Simulation summary

| Crystal | Space group | Method | Result |
|---|---|---|---|
| Ta2LaO5N | P2_1, No. 4 | r2SCAN meta-GGA | C44 72.9 GPa; C55 100 GPa; C66 97.3 GPa; C15 -1.3 GPa; C25 -0.5 GPa; C35 -0.1 GPa |
| Ti2ZnGa3 | Cmmm | r2SCAN meta-GGA | C44 95.0 GPa; C55 97.5 GPa; C66 70.6 GPa |